Crystal  Space group  System  Theory  Result  experimental value
Rb2LiCrI6  P-3m1  -  MS1  maximum spin magnetic moment on a single atom 3.070 Bohr magnetons  -
SbGa3N2P2  P3m1  -  HSE  electronic density of states near the Fermi level (within about 0.2 eV) 0.162 states/eV per atom  -
CrPt  P4/mmm  -2% uniaxial strain along [001]  mBEEF  electronic density of states near the Fermi level (within about 0.4 eV) 1.008 states/eV per atom; maximum spin magnetic moment on a single atom 2.856 Bohr magnetons; strain energy 5.610 meV atom⁻¹; stress along the uniaxial loading direction (positive for tension) -5.957 GPa  unstrained CrPt (CuAuI type, P4/mmm): ordered moment = 2.24 μB (for Cr, 300 K, atomically ordered)
hexagonal In3Sb2Te  P63/mmc, hexagonal  -  PET-MAD-S 1.6 (machine-learned potential)  compression modulus 49 GPa  -